DFT results

r2SCAN with semicore states gives an O atom (bonded to 3 Ga and 1 Zn at 1.88 to 2.14 Å) in amorphous Ga-Zn-O with Ga:Zn = 1:2 (pristine, quenched model 6) (remark: such values missed their lab check; a learned potential made the glass; the sign means little, as η is near 1) a ¹⁷O quadrupole coupling constant (C_Q) of -2.55 MHz.
LAK on r2SCAN geometries gives an O atom (bonded to 2 Ga and 1 Zn; 3.56 Å from the defect) at interstitial H (charge -1; as a hydroxyl; nearest metals Ga at 2.4 Å, Ga at 2.6 Å, Ga at 2.8 Å, Ga at 2.9 Å and Ga at 3.1 Å) in amorphous Ga-Zn oxide (Ga:Zn = 2:1) (remark: such values missed their lab check; a learned potential made the glass; metals trap two of the electrons) a ¹⁷O quadrupole coupling constant (C_Q) of 5.67 MHz.
r²SCAN predicts that an O atom (bonded to 3 Ga; 2.80 Å from the defect) at an O vacancy with one H 2.9 Å away (charge -1; as H on metal; the missing O was bonded to 3 Ga; the metals nearest to the vacant site are Ga at 1.5 Å, Ga at 1.6 Å, Ga at 2.1 Å, Ga at 3.1 Å and Ga at 3.5 Å) in amorphous Ga-Zn-O with Ga:Zn = 5:1 (remark: such values missed their lab check; a learned potential made the glass; metals trap two of the electrons) has a ¹⁷O quadrupole coupling constant (C_Q) of 6.04 MHz and an electric field gradient asymmetry parameter of 0.10.
HSE06 on r2SCAN geometries predicts that an O atom (bonded to 3 Ga; 3.00 Å from the defect) at an O vacancy (charge +2; the missing O was bonded to 3 Ga; nearest metals Ga at 1.7 Å, Ga at 2.1 Å, Ga at 2.2 Å, Ga at 2.5 Å and Ga at 3.3 Å) in amorphous In-Ga oxide (In:Ga = 1:5) (remark: such values missed their lab check; a learned potential made the glass) has a ¹⁷O quadrupole coupling constant (C_Q) of 6.12 MHz.
LAK on r2SCAN geometries gives an O atom (of a hydroxyl; neighbours Ga at 1.89 Å (which has 4 O), Ga at 2.11 Å (5 O); H at 0.971 Å; 0.97 Å from the defect) at interstitial H (charge +1; as a hydroxyl; nearest metals Ga at 2.4 Å, Ga at 2.5 Å, Ga at 3.2 Å, Ga at 3.2 Å and In at 3.5 Å) in amorphous In-Ga-Zn oxide (In:Ga:Zn = 2:3:1) (remark: such values missed their lab check; a learned potential made the glass; includes a lasting rearrangement of the glass) a ¹⁷O quadrupole coupling constant (C_Q) of -6.10 MHz and an electric field gradient asymmetry parameter of 0.57.
r²SCAN predicts that an O atom (bonded to 3 In and 1 Zn; 2.77 Å from the defect) at interstitial H (charge -1; as H on metal; nearest metals Zn at 1.8 Å, In at 1.9 Å, In at 2.9 Å, In at 3.3 Å and In at 3.4 Å) in a-InGaZnO (In:Ga:Zn = 10:1:1) (remark: such values missed their lab check; a learned potential made the glass; the structure isn't a minimum in HSE06; usually not the lowest form at this charge; the sign means little, as η is near 1) has a ¹⁷O quadrupole coupling constant (C_Q) of -1.91 MHz and an electric field gradient asymmetry parameter of 0.93.
r²SCAN gives an O atom (neighbours Zn at 1.86 Å (which has 4 O), Zn at 1.98 Å (3 O), In at 2.07 Å (5 O); 2.67 Å from the defect) at interstitial H (charge -1; as H on metal; nearest metals Zn at 1.6 Å, In at 2.2 Å, Zn at 2.4 Å, Zn at 3.1 Å and In at 3.3 Å) in amorphous In-Zn oxide (In:Zn = 1:2) (remark: such values missed their lab check; a learned potential made the glass; usually not the lowest form at this charge) a ¹⁷O quadrupole coupling constant (C_Q) of 3.71 MHz and an electric field gradient asymmetry parameter of 0.35.
HSE06 on r2SCAN geometries gives an O atom (bonded to 1 In and 2 Ga; 2.91 Å from the defect) at an O vacancy with one H 2.1 Å away (charge -1; as H on metal; the missing O was bonded to 3 Ga; the metals nearest to the vacant site are Ga at 1.7 Å, In at 1.7 Å, Ga at 2.7 Å, Ga at 3.3 Å and Ga at 3.4 Å) in amorphous In-Ga-O with In:Ga = 1:1 (remark: such values missed their lab check; a learned potential made the glass; metals trap two of the electrons, and in HSE06 such forms are almost never as stable as charge +1; includes a lasting rearrangement of the glass) a ¹⁷O quadrupole coupling constant (C_Q) of 5.64 MHz.
HSE06 on r2SCAN geometries gives an O atom (bonded to 1 In, 2 Ga and 1 Zn; 3.21 Å from the defect) at interstitial H (charge -1; as a hydroxyl; nearest metals Ga at 2.4 Å, Zn at 2.4 Å, In at 2.7 Å, Ga at 3.0 Å and Ga at 3.0 Å) in a-InGaZnO (In:Ga:Zn = 1:3:2) (remark: such values missed their lab check; a learned potential made the glass; metals trap two of the electrons, and in HSE06 such forms are almost never as stable as charge +1) a ¹⁷O quadrupole coupling constant (C_Q) of 2.81 MHz.
LAK on r2SCAN geometries gives an O atom (bonded to 2 Ga and 1 Zn at 1.83 to 1.94 Å) in a-InGaZnO (In:Ga:Zn = 3:2:1) (pristine, quenched model 5) (remark: such values missed their lab check; a learned potential made the glass) a ¹⁷O quadrupole coupling constant (C_Q) of 5.40 MHz.
LAK on r2SCAN geometries predicts that an O atom (bonded to 3 In and 1 Ga at 2.05 to 2.23 Å) in a-InGaZnO (In:Ga:Zn = 2:1:1) (pristine, quenched model 8) (remark: such values missed their lab check; a learned potential made the glass) has a ¹⁷O quadrupole coupling constant (C_Q) of 2.88 MHz.
LAK on r2SCAN geometries gives an O atom (bonded to 1 In, 2 Ga and 1 Zn; 2.83 Å from the defect) at an O vacancy holding one H (charge -1; as H on metal; the missing O was bonded to 1 In and 2 Zn; nearest metals Zn at 1.6 Å, Zn at 1.8 Å, In at 1.8 Å, Zn at 2.8 Å and In at 2.9 Å) in a-InGaZnO (In:Ga:Zn = 1:1:4) (remark: such values missed their lab check; a learned potential made the glass; metals trap two of the electrons, and in HSE06 such forms are almost never as stable as charge +1) a ¹⁷O quadrupole coupling constant (C_Q) of 3.03 MHz.
r²SCAN predicts that an O atom (bonded to 3 In; 3.41 Å from the defect) at an O vacancy (charge 0; the missing O was bonded to 2 In and 2 Zn; nearest metals Zn at 1.8 Å, In at 1.9 Å, Zn at 2.1 Å, In at 2.4 Å and Ga at 3.4 Å) in amorphous In-Ga-Zn oxide (In:Ga:Zn = 4:2:3) (remark: such values missed their lab check; a learned potential made the glass) has a ¹⁷O quadrupole coupling constant (C_Q) of 5.27 MHz and an electric field gradient asymmetry parameter of 0.30.
HSE06 on r2SCAN geometries gives an O atom (neighbours Zn at 1.91 Å (which has 4 O), In at 2.09 Å (5 O), In at 2.10 Å (5 O); 1.72 Å from the defect) at an O vacancy (charge +2; the missing O was bonded to 3 In and 1 Zn; nearest metals Zn at 2.4 Å, In at 2.4 Å, In at 2.5 Å, In at 2.7 Å and In at 2.9 Å) in amorphous In-Ga-Zn oxide (In:Ga:Zn = 1:3:6) (remark: such values missed their lab check; a learned potential made the glass; includes a lasting rearrangement of the glass) a ¹⁷O quadrupole coupling constant (C_Q) of 5.31 MHz and an electric field gradient asymmetry parameter of 0.17.
r²SCAN gives an O atom (neighbours In at 2.06 Å (which has 5 O), Zn at 2.10 Å (4 O), Zn at 2.15 Å (5 O), In at 2.29 Å (5 O); 2.8 Å from the defect) at an O vacancy (charge +2; the missing O was bonded to 2 In and 1 Zn; nearest metals Zn at 2.3 Å, In at 2.5 Å, In at 2.9 Å, Zn at 3.2 Å and In at 3.2 Å) in amorphous In-Zn-O with In:Zn = 5:1 (remark: such values missed their lab check; a learned potential made the glass) a ¹⁷O quadrupole coupling constant (C_Q) of 3.37 MHz and an electric field gradient asymmetry parameter of 0.37.
HSE06 on r2SCAN geometries predicts that an O atom (bonded to 1 In and 2 Zn; 4.00 Å from the defect) at an O vacancy with one H 3.6 Å away (charge -1; as H on metal; the missing O was bonded to 1 In, 2 Ga and 1 Zn; the metals nearest to the vacant site are Ga at 1.3 Å, In at 1.7 Å, Zn at 2.7 Å, Ga at 3.1 Å and Zn at 3.3 Å) in a-InGaZnO (In:Ga:Zn = 2:1:3) (remark: such values missed their lab check; a learned potential made the glass; metals trap two of the electrons, and in HSE06 such forms are almost never as stable as charge +1) has a ¹⁷O quadrupole coupling constant (C_Q) of 5.27 MHz.
LAK on r2SCAN geometries gives an O atom (bonded to 3 In and 1 Ga; 2.41 Å from the defect) at an O vacancy holding one H (charge +1; as H on metal; the missing O was bonded to 3 In and 1 Ga; nearest metals Ga at 1.9 Å, In at 2.1 Å, In at 2.3 Å, In at 2.7 Å and In at 3.6 Å) in amorphous In-Ga oxide (In:Ga = 1:2) (remark: such values missed their lab check; a learned potential made the glass) a ¹⁷O quadrupole coupling constant (C_Q) of -1.60 MHz.
r²SCAN gives an O atom (bonded to 4 In; 3.18 Å from the defect) at an O vacancy holding one H (charge +1; as H on metal; the missing O was bonded to 3 In; nearest metals In at 2.1 Å, In at 2.2 Å, In at 2.5 Å, Zn at 3.1 Å and Zn at 3.1 Å) in amorphous In-Zn-O with In:Zn = 2:1 (remark: such values missed their lab check; a learned potential made the glass) a ¹⁷O quadrupole coupling constant (C_Q) of 3.42 MHz and an electric field gradient asymmetry parameter of 0.15.
LAK on r2SCAN geometries gives an O atom (bonded to 1 In and 2 Ga; to 2 In and 2 Ga without the defect; 2.14 Å from the defect) at an O vacancy (charge +2; the missing O was bonded to 2 In and 2 Ga; nearest metals Ga at 2.3 Å, Ga at 2.3 Å, In at 2.4 Å, In at 2.4 Å and In at 3.6 Å) in amorphous In-Ga-O with In:Ga = 2:1 (remark: such values missed their lab check; a learned potential made the glass; the sign means little, as η is near 1) a ¹⁷O quadrupole coupling constant (C_Q) of 3.94 MHz.
r2SCAN with semicore states predicts that an O atom (bonded to 2 In, 1 Ga and 1 Zn at 1.88 to 2.41 Å) in a-InGaZnO (In:Ga:Zn = 2:1:2) (pristine, quenched model 7) (remark: such values missed their lab check; a learned potential made the glass) has a ¹⁷O quadrupole coupling constant (C_Q) of 2.79 MHz.
r²SCAN gives an O atom (bonded to 1 Ga and 2 Zn; 3.39 Å from the defect) at interstitial H (charge -1; as a hydroxyl; nearest metals Zn at 2.6 Å, Ga at 2.6 Å, Zn at 2.7 Å, Zn at 2.8 Å and Ga at 2.9 Å) in amorphous Ga-Zn-O with Ga:Zn = 1:1 (remark: such values missed their lab check; a learned potential made the glass; metals trap two of the electrons) a ¹⁷O quadrupole coupling constant (C_Q) of 4.16 MHz and an electric field gradient asymmetry parameter of 0.34.
r2SCAN with semicore states gives an O atom (bonded to 4 Ga at 1.85 to 2.16 Å) in amorphous Ga2O3 (a-Ga2O3) (pristine, quenched model 5) (remark: such values missed their lab check; a learned potential made the glass; the sign means little, as η is near 1) a ¹⁷O quadrupole coupling constant (C_Q) of 2.33 MHz.
HSE06 on r2SCAN geometries predicts that an O atom (bonded to 1 In and 3 Zn; 3.05 Å from the defect) at interstitial H (charge -1; as H on metal; nearest metals Zn at 1.6 Å, In at 2.0 Å, In at 2.7 Å, Zn at 2.7 Å and Zn at 2.8 Å) in amorphous In-Zn-O with In:Zn = 1:1 (remark: such values missed their lab check; a learned potential made the glass; usually not the lowest form at this charge; includes a lasting rearrangement of the glass) has a ¹⁷O quadrupole coupling constant (C_Q) of -1.85 MHz.
HSE06 on r2SCAN geometries predicts that an O atom (bonded to 1 In and 3 Zn; 3.03 Å from the defect) at an O vacancy holding two H (charge 0; as two H on metals; the missing O was bonded to 4 Zn; nearest metals Zn at 1.9 Å, Zn at 1.9 Å, Zn at 1.9 Å, Zn at 2.2 Å and Ga at 3.5 Å) in a-InGaZnO (In:Ga:Zn = 5:1:6) (remark: such values missed their lab check; a learned potential made the glass) has a ¹⁷O quadrupole coupling constant (C_Q) of 1.75 MHz.